First-principles data

Formula  System  Theory  Remark  Static permittivity along a  Static permittivity along b  Static permittivity along c
rutile cell of 8 TiO2 formula units in which 1 Y and 1 P occupy Ti sites  lowest arrangement found, stress-free, space group P1, the ideal rutile cell's axes a ≤ b, single domain at 0 K and fixed strain  r2SCAN+rVV10 with its own Born charges and ε∞  this method missed its lab check; the cell is polar, so this may be a frozen ferroelectric's response; undoped rutile TiO2 comes out much too soft  42.2  48.4  38.9
Ruddlesden–Popper (RP) compound Ca3Ti2O7  stress-free, space group Cmc21, the ideal Ruddlesden-Popper cell's axes a ≤ b, single domain at 0 K and fixed strain  LDA  the same calculation in r2SCAN+rVV10 missed its lab check; the cell is polar, so this may be a frozen ferroelectric's response  75.5  75.5  24.6
TiO2 in its anatase form  (101) film at +1% biaxial strain, space group C2/m, the ideal anatase cell's axes, single domain at 0 K and fixed strain  r2SCAN+rVV10 with its own Born charges and ε∞  this method missed its lab check  51.7  67.9  27.0
Ruddlesden–Popper (RP) compound Ca4Sn3O10  stress-free, space group P21/c, the ideal Ruddlesden-Popper cell's axes a ≤ b, single domain at 0 K and fixed strain  LDA  the Ruddlesden-Popper cell can't hold tilts that may lower it  13.9  13.9  15.7
GdScO3 perovskite  stress-free, space group Pnma, pseudocubic axes a ≤ b ≤ c, single domain at 0 K and fixed strain  GGA-PBEsol  -  24.2  24.2  28.4
perovskite KNbO3  stress-free, space group R3m, pseudocubic axes a ≤ b ≤ c, single domain at 0 K and fixed strain  LDA  the same calculation in r2SCAN+rVV10 missed its lab check; the cell is polar, so this may be a frozen ferroelectric's response; one mode may be slightly unstable  80.2  80.2  75.1
CaZrO3 perovskite  stress-free, space group Pnma, pseudocubic axes a ≤ b ≤ c, single domain at 0 K and fixed strain  r2SCAN+rVV10 with its own Born charges and ε∞  -  48.9  28.0  28.0
CdZrO3 perovskite  stress-free, space group R3c, pseudocubic axes a ≤ b ≤ c, single domain at 0 K and fixed strain  LDA  not checked against measurements  26.2  26.2  26.6
anatase TiO2 with 1 In for Ti and 1 Sb for Ti in 8 formula units  lowest arrangement found, stress-free, space group P1, the ideal anatase cell's axes a ≤ b, single domain at 0 K and fixed strain  r2SCAN+rVV10 with its own Born charges and ε∞  this method missed its lab check; the cell is polar, so this may be a frozen ferroelectric's response  54.0  58.2  20.7
Ruddlesden–Popper (RP) compound Ca3Sn2O7  stress-free, space group Cmc21, the ideal Ruddlesden-Popper cell's axes a ≤ b, single domain at 0 K and fixed strain  GGA-PBEsol  not checked against measurements  14.7  14.7  15.1
rock-salt MgO  stress-free, space group Fm-3m, pseudocubic axes a ≤ b ≤ c, single domain at 0 K and fixed strain  r2SCAN+rVV10 with PBEsol's Born charges and ε∞  r2SCAN+rVV10 misses the rise in permittivity seen in real (Be,Mg)O films  9.46  9.46  9.46
Ruddlesden-Popper Ca2TiO4  stress-free, space group Pbca, the ideal Ruddlesden-Popper cell's axes a ≤ b, single domain at 0 K and fixed strain  GGA-PBEsol  the same calculation in r2SCAN+rVV10 missed its lab check  86.3  86.3  18.6